Computed values

compound & functional & remark & thermochemical onset at 0 K [eV] \\
\hline
the gas-phase dissociative electron attachment e⁻ + IBr → I + Br⁻ & PBE0-D3(BJ)//ωB97X-D3(BJ) & not checked against measurements & -1.47 \\